DFT results

* Ga5Rh3GeO14 (space group R3, No. 146), (0001) surface plane: DFT-r2SCAN (remark: may be polar) surface energy 1.2 J/m²
* CdZn2Sn3N6 (space group I-42d, No. 122), (106) surface plane: r2SCAN+rVV10 surface energy 1.9 J/m²
* A15 Nb3Ir, (111) surface plane: DFT-r2SCAN surface energy 2.9 J/m²
* Zr3CuN (space group Cmcm, No. 63), (010) surface plane: DFT-r2SCAN surface energy 2.0 J/m²
* HfMo3C3 (space group Pm-3m, No. 221), (100) surface plane: DFT-r2SCAN surface energy 1.8 J/m²
* ZrGaAlGe (space group I-4m2, No. 119), (110) surface plane: DFT-r2SCAN surface energy 1.1 J/m²
* CaGa4O7 (space group C2/c, No. 15), (31-1) surface plane: DFT-r2SCAN surface energy 1.1 J/m²
* Ba2HfTe4 (space group Pbam, No. 55), (001) surface plane: r2SCAN+rVV10 surface energy 0.4 J/m²
* Pb16HgZr15O48 (space group R3, No. 146), (01-12) surface plane: DFT-r2SCAN surface energy 0.8 J/m²
* orthorhombic NaTaO3 (space group Pnma), (010) surface: DFT-r2SCAN (remark: may be polar) surface energy 1.8 J/m²
* Mg2IrO4 (space group Imma), (211) surface: DFT-r2SCAN surface energy 1.6 J/m²
* CaSnSe2 (space group I41/amd), (100) surface: r2SCAN+rVV10 surface energy 0.4 J/m²
* ZnAlMoO4 (space group P-4m2, No. 115), (110) surface plane: DFT-r2SCAN (remark: may be polar) surface energy 1.7 J/m²
* sodium hexafluoroscandate (space group R-3, No. 148), (10-10) surface plane: r2SCAN+rVV10 surface energy 0.6 J/m²
* TiNiZn2 (space group F-43m, No. 216), (211) surface plane, without spin polarization: DFT-r2SCAN surface energy 1.9 J/m²
* Hf6Ge11 (space group P1, No. 1), (21-1) surface plane: DFT-r2SCAN surface energy 1.4 J/m²